Computed values

compound	space group	case	functional	remark	result
MoO3-II	P21/m	Bi substituting for Mo, 12.5% Bi	r2SCAN+rVV10	doubtful: differences from other cells or methods may come from unequal k-meshes, smearings or other settings	maximum atom-resolved spin moment 0.881 μ_B
cubic ordered LaIn₀.₅Ga₀.₅(110) slab	Fm3̄m	slab thickness = 13.5 Å	GGA-PBEsol	-	surface energy per unit area 0.93 J/m2
BaScCuSe3	Cmcm	-	r²SCAN	-	calculated largest energy gap near the Fermi level 0.869 eV; calculated occupied-unoccupied gap 0.869 eV
rhombohedral Co5 Pd3	R3m	-	GGA-PBEsol	-	E_form 0.10 eV atom⁻¹
monoclinic Ir3 Zn7(010) slab	C2/m	slab thickness = 7.7 Å	GGA-PBEsol	-	work function 4.55 eV
monoclinic Ge2 Ni1 Si2 Ti3	Pm	Mo replacing Ti (Mo_Ti) (6-fold site), site fraction 1/12	GGA-PBEsol	-	electronic DOS in a window of about ±0.4 eV centered on the Fermi energy 0.560 states/eV per atom
trigonal Al1 Ga5 In2 P8	P3m1	neutral vacant P site (Va_P) (site 3 of 8), 48-atom simulation cell, with respect to the elemental phases	GGA-PBEsol	-	E_form 1.74 eV
tetragonal Fe4 Hf5 Pd1	P4/mmm	-	SG4	doubtful	electronic DOS in a window of about ±0.2 eV centered on the Fermi energy 0.478 states/eV per atom